First-principles data

Q: What does r²SCAN give for CrAsSe (P213, no. 198)?
A: The modulus of the arsenic nuclear quadrupole coupling e²Qq/h is 262 MHz, the highest ν_NQR(As) is 131 MHz, the EFG V_zz (Se) is 24.0 ×10²¹ V/m² and the η_Q(Se) is 0.00.

Q: What does r²SCAN give for AlMgCa (Imma, no. 74)?
A: The modulus of the magnesium nuclear quadrupole coupling e²Qq/h is 0.999 MHz, the highest ν_NQR(Mg) is 0.266 MHz, the EFG V_zz (Al) is 1.11 ×10²¹ V/m², the η_Q(Al) is 0.06, the modulus of the aluminum nuclear quadrupole coupling e²Qq/h is 3.94 MHz and the highest ν_NQR(Al) is 1.18 MHz.

Task: estimate the r²SCAN result for Ga2In2Au7 (C2/m, no. 12).
Answer: modulus of the gallium nuclear quadrupole coupling e²Qq/h 39.6 MHz and highest ν_NQR(Ga) 19.8 MHz

Task: estimate the r²SCAN result for TiNiAs (P-62m).
Answer: modulus of the nickel nuclear quadrupole coupling e²Qq/h 1.76 MHz and highest ν_NQR(Ni) 0.968 MHz

Task: estimate the r²SCAN result for Ta3InS6 (P63/mcm, no. 193).
Answer: modulus of the sulfur nuclear quadrupole coupling e²Qq/h 3.54 MHz and highest ν_NQR(S) 1.81 MHz

Task: estimate the r²SCAN result for MoSc6As2 (P-62m, no. 189).
Answer: modulus of the arsenic nuclear quadrupole coupling e²Qq/h 8.28 MHz and highest ν_NQR(As) 4.14 MHz

Q: What does r²SCAN give for GaIn3O6 (Ia-3, no. 206)?
A: The modulus of the gallium nuclear quadrupole coupling e²Qq/h is 13.6 MHz, the highest ν_NQR(Ga) is 6.82 MHz, the EFG V_zz (O) is 3.02 ×10²¹ V/m², the η_Q(O) is 0.92, the modulus of the oxygen nuclear quadrupole coupling e²Qq/h is 1.87 MHz and the highest ν_NQR(O) is 0.500 MHz.

Task: estimate the r²SCAN result for Al3CoW9C3 (P63/mmc, no. 194).
Answer: modulus of the aluminum nuclear quadrupole coupling e²Qq/h 0.166 MHz, highest ν_NQR(Al) 0.045 MHz, EFG V_zz (C) -0.74 ×10²¹ V/m² and η_Q(C) 0.34

Task: estimate the r²SCAN result for GaPd2Sr2 (C2/c, no. 15).
Answer: modulus of the palladium nuclear quadrupole coupling e²Qq/h 185 MHz, highest ν_NQR(Pd) 51.0 MHz, EFG V_zz (Ga) -3.07 ×10²¹ V/m², η_Q(Ga) 0.25, modulus of the gallium nuclear quadrupole coupling e²Qq/h 12.7 MHz and highest ν_NQR(Ga) 6.42 MHz

Q: What does r²SCAN give for Ni6CoV (Amm2, no. 38)?
A: The modulus of the cobalt nuclear quadrupole coupling e²Qq/h is 7.57 MHz and the highest ν_NQR(Co) is 1.56 MHz.

Task: estimate the r²SCAN result for Ni3CoCa2As4 (P-4m2, no. 115).
Answer: modulus of the cobalt nuclear quadrupole coupling e²Qq/h 47.6 MHz and highest ν_NQR(Co) 10.2 MHz

Q: What does r²SCAN give for Al4Au3La2Ge (P-4m2, no. 115)?
A: The modulus of the germanium nuclear quadrupole coupling e²Qq/h is 59.4 MHz and the highest ν_NQR(Ge) is 9.90 MHz.

Q: What does r²SCAN give for AlRhSrSi2 (I-4m2, no. 119)?
A: The modulus of the aluminum nuclear quadrupole coupling e²Qq/h is 1.84 MHz, the highest ν_NQR(Al) is 0.551 MHz, the EFG V_zz (Si) is 2.12 ×10²¹ V/m² and the η_Q(Si) is 0.22.

Q: What does r2SCAN+rVV10 give for RbLiUTe3 (Cmcm)?
A: The modulus of the lithium nuclear quadrupole coupling e²Qq/h is 0.033 MHz and the highest ν_NQR(Li) is 0.019 MHz.

Task: estimate the r²SCAN result for Ti2ScN (Cmmm, no. 65).
Answer: modulus of the titanium nuclear quadrupole coupling e²Qq/h 41.4 MHz, highest ν_NQR(Ti) 8.78 MHz, EFG V_zz (N) 1.34 ×10²¹ V/m², η_Q(N) 0.04, modulus of the nitrogen nuclear quadrupole coupling e²Qq/h 0.661 MHz and highest ν_NQR(N) 0.502 MHz

Q: What does r²SCAN give for BaLi2SiS4 (I-42m, no. 121)?
A: The modulus of the sulfur nuclear quadrupole coupling e²Qq/h is 17.5 MHz and the highest ν_NQR(S) is 8.74 MHz.

Task: estimate the r²SCAN result for Ga2MnSc3 (Cmmm, no. 65).
Answer: modulus of the gallium nuclear quadrupole coupling e²Qq/h 5.60 MHz and highest ν_NQR(Ga) 2.89 MHz

Q: What does r²SCAN give for Cu2Mg5La (Immm, no. 71)?
A: The modulus of the copper nuclear quadrupole coupling e²Qq/h is 2.26 MHz and the highest ν_NQR(Cu) is 1.13 MHz.

Task: estimate the r2SCAN+rVV10 result for Ag2LiKCl6 (P1, no. 1).
Answer: modulus of the lithium nuclear quadrupole coupling e²Qq/h 0.070 MHz and highest ν_NQR(Li) 0.036 MHz

Q: What does r²SCAN give for LaSr2F8 (Immm, no. 71)?
A: The modulus of the lanthanum nuclear quadrupole coupling e²Qq/h is 84.9 MHz and the highest ν_NQR(La) is 18.0 MHz.

Task: estimate the r2SCAN+rVV10 result for YAtCl2 (C2/m, no. 12).
Answer: modulus of the chlorine nuclear quadrupole coupling e²Qq/h 7.94 MHz and highest ν_NQR(Cl) 4.17 MHz

Q: What does r²SCAN give for GaPt8Pd2 (C2/m, no. 12)?
A: The modulus of the gallium nuclear quadrupole coupling e²Qq/h is 9.14 MHz and the highest ν_NQR(Ga) is 4.65 MHz.

Q: What does r²SCAN give for PaAlBaO5 (C2/c, no. 15)?
A: The modulus of the aluminum nuclear quadrupole coupling e²Qq/h is 2.53 MHz, the highest ν_NQR(Al) is 0.685 MHz, the EFG V_zz (Pa) is -32.6 ×10²¹ V/m² and the η_Q(Pa) is 0.61.

Q: What does r2SCAN+rVV10 give for CrRbP2Se7 (C2, no. 5)?
A: The modulus of the chromium nuclear quadrupole coupling e²Qq/h is 2.02 MHz, the highest ν_NQR(Cr) is 1.02 MHz, the EFG V_zz (P) is 2.52 ×10²¹ V/m² and the η_Q(P) is 0.21.